Computed values

Compound & Symmetry & Case & Functional & Calculated energy band gap [eV] & lab value \\
\hline
orthorhombic Cr4N & Fdd2 & - & GAM & 0.0 & - \\
NbMoWSe6 & Cm & - & r²SCAN & 0.0 & - \\
trigonal Zn2TlCsSb2(11-20) & P-3m1 & 11.3 Å film & HSE06 & 1.0 & - \\
arsenopyrite-type FeAsTe & - & - & HSE06 & 1.5 & - \\
RhAuCuZn & F-43m & - & r2SCAN+D3(BJ)+SOC & 0.0 & - \\
cubic InMgLi2(110) & Fm-3m & 7.0 Å film & HSE12s+SOC & 0.0 & - \\
β-trigermanium tetranitride(0001) & - & 7.7 Å film & PBEsol & 0.8 & - \\
tetragonal AlAgLa4(101) & P4/mmm & 10.9 Å film & HSE06 & 0.0 & - \\
tetragonal zinc tantalate(100) & P42/mnm & 7.1 Å film & r²SCAN & 3.6 & bulk ZnTa2O6 (Pbcn): band gap = 4.36 eV \\
orthorhombic CdMgS2(100) & Pna21 & 10.6 Å film & HSEsol & 3.2 & - \\
La2Ni2Ga & P4/mbm & (100) surface, 3.6 Å film & LDA & 0.0 & - \\
tetragonal Al5NiHf & P4/mmm & - & MS-PBEl & 0.0 & - \\
GaLiSi2O6 clinopyroxene & C2/c & - & r2SCAN+D4 & 5.5 & - \\
orthorhombic copper germanium selenide(110) & Cmc21 & 11.7 Å film & HISS & 1.8 & bulk Cu2GeSe3 (monoclinic): band gap = 0.78 eV \\
monoclinic CdNa6Ge2(010) & C2/m & 5.2 Å film & HSE06 & 0.0 & - \\
cubic CrNb(110) & Pm-3m & 6.5 Å film & HSE06 & 0.0 & - \\